GeNi₄O₇ (P6₃, #173) by PBE+U -> ΔEf -1.33 eV per atom
Mg₃NiP₂O₉ (C2/m, #12) by PBE+U -> magnetization M 0.13 μB per atom